Relaxed structures from a DFT study of F on O's site next to Si on Y's site in Y2O3 (Ia-3)

They can include metastable forms, forms that only their symmetry keeps from distorting, and reference structures, such as a clean host or a free molecule. Many lattices were held, and may come from another functional. Learned potentials proposed many of the starting structures, and made any amorphous part.

A supercell with the defect (1 F, 47 O, 1 Si and 31 Y atoms, charge -1, net moment 1 μB), relaxed in r2SCAN:
80
Lattice="0 10.6089 0 0 0 -10.6089 -10.6089 0 0" pbc="T T T"
Y -2.618 2.328 -10.591
Y -5.286 5.36 -10.592
O -9.092 6.691 -9.567
O -6.817 1.408 -9.483
O -3.799 3.948 -9.549
O -1.549 9.208 -9.54
O -6.359 9.141 -9.294
O -1.102 1.459 -9.2
O -9.545 3.844 -9.225
O -4.226 6.822 -9.231
O -3.962 1.065 -9.109
O -6.661 4.266 -9.135
O -1.359 6.336 -9.132
O -9.259 9.568 -9.093
Y -5.301 2.662 -8.263
Y -0.007 7.944 -8.276
Y -8.308 5.292 -7.967
Y -2.33 0.004 -7.933
Y -2.971 5.311 -7.949
Y -7.632 10.603 -7.947
Y -10.606 2.633 -7.637
Y -5.316 7.957 -7.643
O -9.237 1.041 -6.824
O -1.368 4.251 -6.791
O -6.663 6.325 -6.83
O -3.953 9.552 -6.802
O -4.245 3.812 -6.673
O -9.579 6.747 -6.702
O -1.084 9.109 -6.697
O -6.343 1.485 -6.633
O -1.536 1.383 -6.357
O -9.094 3.913 -6.358
O -3.816 6.677 -6.355
O -6.792 9.208 -6.382
Y -8.021 2.293 -5.285
Y -2.652 2.986 -5.29
Y -10.597 5.278 -5.286
Y -5.306 5.29 -5.31
Y -7.981 7.603 -5.319
Y -2.636 8.29 -5.306
Y -5.302 10.568 -5.332
Y -10.59 0.012 -5.25
O -9.288 9.076 -4.505
O -3.858 1.377 -4.255
O -1.487 6.675 -4.281
O -6.797 3.874 -4.238
O -9.732 1.708 -4.086
O -1.089 3.829 -3.893
O -6.329 6.78 -3.942
O -4.265 9.106 -3.938
O -3.948 4.262 -3.796
O -9.214 6.302 -3.805
O -1.417 9.57 -3.801
O -6.702 0.879 -3.748
Y -10.561 8.008 -3.025
Y -5.308 2.659 -2.938
Y -3.005 0.004 -2.658
Y -7.589 5.313 -2.66
Y -2.303 5.314 -2.655
Si -7.442 0.499 -2.26
Y -10.607 2.63 -2.342
Y -5.302 7.957 -2.34
O -6.719 9.668 -1.667
O -1.366 1.019 -1.516
O -9.176 4.209 -1.518
O -3.941 6.375 -1.509
O -4.177 1.535 -1.369
O -6.264 3.932 -1.37
O -1.075 6.759 -1.399
O -9.745 8.929 -1.215
O -6.799 6.752 -1.059
O -1.473 3.924 -1.044
O -3.856 9.251 -1.048
F -9.581 1.708 -0.416
Y -5.332 0.101 -0.015
Y -7.84 3.014 -0.025
Y -10.577 5.303 -0.028
Y -2.645 7.611 -0.027
Y -8.027 8.32 -0.032
Y -0.101 10.48 -0.01

A supercell with the defect (1 F, 47 O, 1 Si and 31 Y atoms, charge -1, net moment 1 μB), relaxed in HSE06:
80
Lattice="0 10.6089 0 0 0 -10.6089 -10.6089 0 0" pbc="T T T"
Y -2.618 2.326 -10.591
Y -5.289 5.36 -10.593
O -9.097 6.688 -9.568
O -6.812 1.407 -9.484
O -3.804 3.947 -9.549
O -1.546 9.209 -9.541
O -6.362 9.146 -9.288
O -1.1 1.459 -9.201
O -9.549 3.844 -9.224
O -4.231 6.818 -9.23
O -3.959 1.067 -9.108
O -6.665 4.262 -9.14
O -1.364 6.339 -9.13
O -9.258 9.564 -9.091
Y -5.302 2.661 -8.267
Y -0.008 7.943 -8.278
Y -8.313 5.29 -7.968
Y -2.324 0.004 -7.933
Y -2.978 5.31 -7.949
Y -7.629 10.605 -7.946
Y 0 2.633 -7.631
Y -5.316 7.957 -7.637
O -9.236 1.045 -6.821
O -1.373 4.252 -6.789
O -6.667 6.328 -6.831
O -3.948 9.551 -6.801
O -4.248 3.813 -6.673
O -9.577 6.74 -6.707
O -1.086 9.11 -6.7
O -6.347 1.483 -6.635
O -1.537 1.384 -6.358
O -9.099 3.913 -6.357
O -3.82 6.677 -6.355
O -6.786 9.21 -6.38
Y -8.027 2.294 -5.284
Y -2.654 2.991 -5.291
Y -10.6 5.283 -5.288
Y -5.309 5.29 -5.309
Y -7.984 7.6 -5.322
Y -2.634 8.293 -5.306
Y -5.295 10.57 -5.334
Y -10.59 0.011 -5.248
O -9.307 9.058 -4.52
O -3.853 1.379 -4.252
O -1.486 6.678 -4.276
O -6.796 3.872 -4.235
O -9.734 1.706 -4.085
O -1.091 3.838 -3.896
O -6.334 6.778 -3.941
O -4.259 9.105 -3.94
O -3.947 4.263 -3.799
O -9.214 6.305 -3.809
O -1.417 9.57 -3.803
O -6.68 0.877 -3.746
Y -10.562 8.01 -3.026
Y -5.305 2.662 -2.936
Y -3.005 0.005 -2.657
Y -7.591 5.315 -2.661
Y -2.301 5.317 -2.654
Si -7.418 0.493 -2.262
Y -0.006 2.637 -2.347
Y -5.297 7.955 -2.339
O -6.697 9.668 -1.658
O -1.367 1.023 -1.514
O -9.181 4.211 -1.517
O -3.94 6.374 -1.504
O -4.176 1.535 -1.366
O -6.273 3.939 -1.371
O -1.08 6.753 -1.393
O -9.749 8.929 -1.211
O -6.797 6.758 -1.06
O -3.851 9.25 -1.051
O -1.475 3.924 -1.045
F -9.561 1.688 -0.449
Y -5.326 0.101 -0.011
Y -7.841 3.014 -0.027
Y -10.582 5.301 -0.025
Y -2.646 7.607 -0.023
Y -8.033 8.319 -0.028
Y -0.101 10.479 -0.009

A supercell with the defect (1 F, 47 O, 1 Si and 31 Y atoms, charge -1, net moment 1 μB), relaxed in PBEsol:
80
Lattice="0 10.6089 0 0 0 -10.6089 -10.6089 0 0" pbc="T T T"
Y -2.62 2.321 -10.593
Y -5.288 5.356 -10.594
O -9.103 6.69 -9.566
O -6.808 1.408 -9.483
O -3.808 3.945 -9.548
O -1.54 9.207 -9.537
O -6.362 9.146 -9.287
O -1.103 1.457 -9.201
O -9.548 3.847 -9.223
O -4.228 6.812 -9.229
O -3.958 1.069 -9.115
O -6.667 4.262 -9.14
O -1.364 6.339 -9.132
O -9.257 9.564 -9.096
Y -5.3 2.661 -8.271
Y -0.009 7.944 -8.28
Y -8.316 5.291 -7.967
Y -2.323 0.006 -7.934
Y -2.981 5.31 -7.949
Y -7.624 10.603 -7.946
Y -0.001 2.634 -7.63
Y -5.316 7.956 -7.635
O -9.234 1.048 -6.818
O -1.374 4.252 -6.784
O -6.668 6.328 -6.826
O -3.948 9.55 -6.797
O -4.246 3.817 -6.675
O -9.578 6.742 -6.706
O -1.088 9.118 -6.7
O -6.345 1.48 -6.637
O -1.53 1.388 -6.361
O -9.105 3.913 -6.359
O -3.823 6.679 -6.356
O -6.782 9.208 -6.381
Y -10.59 0.015 -5.251
Y -8.022 2.296 -5.287
Y -2.653 2.994 -5.292
Y -10.6 5.282 -5.288
Y -5.307 5.292 -5.309
Y -7.983 7.595 -5.322
Y -2.635 8.297 -5.307
Y -5.296 10.571 -5.335
O -9.305 9.063 -4.519
O -3.853 1.38 -4.253
O -1.481 6.68 -4.275
O -6.79 3.877 -4.235
O -9.721 1.702 -4.079
O -1.09 3.836 -3.894
O -6.334 6.777 -3.939
O -4.259 9.111 -3.937
O -6.687 0.894 -3.753
O -3.944 4.263 -3.804
O -9.212 6.305 -3.813
O -1.415 9.571 -3.809
Y -10.562 8.009 -3.032
Y -5.303 2.66 -2.944
Y -3.007 0.003 -2.658
Y -7.587 5.312 -2.66
Y -2.297 5.317 -2.654
Si -7.448 0.494 -2.261
Y -0.005 2.637 -2.34
Y -5.296 7.954 -2.334
O -6.705 9.657 -1.655
O -1.367 1.023 -1.51
O -9.181 4.209 -1.512
O -3.938 6.373 -1.499
O -4.177 1.527 -1.37
O -6.274 3.931 -1.372
O -1.081 6.755 -1.394
O -9.741 8.929 -1.215
O -6.792 6.75 -1.059
O -3.851 9.247 -1.053
O -1.473 3.923 -1.047
F -9.566 1.695 -0.437
Y -5.329 0.099 -0.014
Y -7.841 3.02 -0.022
Y -10.583 5.302 -0.025
Y -2.646 7.605 -0.022
Y -8.029 8.318 -0.027
Y -0.1 10.477 -0.009

A supercell with the defect (1 F, 47 O, 1 Si and 31 Y atoms, charge -1, net moment 1 μB), relaxed in RPBE:
80
Lattice="0 10.6089 0 0 0 -10.6089 -10.6089 0 0" pbc="T T T"
Y -2.622 2.329 -10.592
Y -5.287 5.36 -10.593
O -3.796 3.949 -9.555
O -9.088 6.687 -9.573
O -6.825 1.403 -9.489
O -1.561 9.208 -9.539
O -6.354 9.133 -9.298
O -1.106 1.467 -9.201
O -9.551 3.839 -9.227
O -4.231 6.826 -9.234
O -3.968 1.057 -9.105
O -6.662 4.268 -9.131
O -1.358 6.329 -9.125
O -9.266 9.569 -9.086
Y -5.301 2.659 -8.265
Y -0.009 7.942 -8.274
Y -8.309 5.293 -7.968
Y -2.331 0.007 -7.929
Y -2.972 5.309 -7.949
Y -7.635 10.602 -7.95
Y 0.001 2.634 -7.639
Y -5.318 7.957 -7.645
O -9.24 1.039 -6.829
O -1.367 4.256 -6.796
O -6.661 6.322 -6.838
O -3.955 9.555 -6.809
O -4.25 3.804 -6.671
O -9.582 6.758 -6.697
O -1.076 9.106 -6.692
O -6.339 1.492 -6.634
O -9.09 3.918 -6.353
O -3.81 6.674 -6.351
O -6.798 9.211 -6.382
O -1.54 1.38 -6.347
Y -8.018 2.295 -5.287
Y -2.653 2.986 -5.289
Y -10.597 5.279 -5.285
Y -5.306 5.292 -5.31
Y -7.98 7.609 -5.315
Y -2.634 8.289 -5.306
Y -5.303 10.567 -5.336
Y -10.581 0.012 -5.243
O -9.259 9.098 -4.481
O -3.851 1.373 -4.262
O -1.491 6.673 -4.284
O -6.803 3.88 -4.245
O -9.717 1.699 -4.073
O -1.082 3.821 -3.895
O -6.328 6.79 -3.945
O -4.266 9.097 -3.942
O -6.709 0.878 -3.757
O -3.95 4.266 -3.79
O -9.217 6.304 -3.798
O -1.409 9.573 -3.796
Y -10.554 8.014 -3.023
Y -5.314 2.653 -2.944
Y -3.006 0.003 -2.661
Y -7.59 5.313 -2.662
Y -2.302 5.315 -2.654
Si -7.477 0.504 -2.262
Y -10.605 2.627 -2.343
Y -5.305 7.958 -2.339
O -6.732 9.661 -1.67
O -1.364 1.014 -1.525
O -9.18 4.209 -1.526
O -3.943 6.371 -1.516
O -4.184 1.541 -1.37
O -6.259 3.925 -1.372
O -1.07 6.77 -1.395
O -9.737 8.942 -1.223
O -6.806 6.747 -1.054
O -1.482 3.928 -1.039
O -3.848 9.254 -1.046
F -9.557 1.679 -0.411
Y -5.338 0.102 -0.022
Y -7.833 3.014 -0.03
Y -10.578 5.302 -0.028
Y -2.648 7.61 -0.028
Y -8.027 8.32 -0.032
Y -0.111 10.469 -0.013
